Calculated properties

Cd2GaTaP4 (space group Pmm2) by PET-OMat-S (machine-learned potential) (remark: without LO-TO splitting) -> ω_max(Γ) 389 cm^-1